At the HSE06-D3(BJ)//r2SCAN+rVV10 level, the reaction O-Si(SiCl3)Cl2* + N2H4 → O-Si(SiCl3)Cl(NHNH2)* + HCl (co-reactant's ligand exchange; following O-H* + Si2Cl6 → O-Si(SiCl3)Cl2* + HCl; the grafted Si is bonded to one O of the surface; SiCl3 = trichlorosilyl) on (101)-oriented alpha-cristobalite SiO$_{2}$ with a silanol number of 4.9 OH/nm2 (all single silanols) (lateral cell size 1.63 nm²) (remark: r2SCAN+rVV10 missed its lab check on barriers; the saddle covers only part of the step) shows a reaction barrier with respect to the adsorbed initial state of 0.69 eV, a transition-state energy relative to the separated reactants of -0.33 eV and an overall E$_{a}$ (max. rise from any state to a later state, incl. desorption) of 1.08 eV.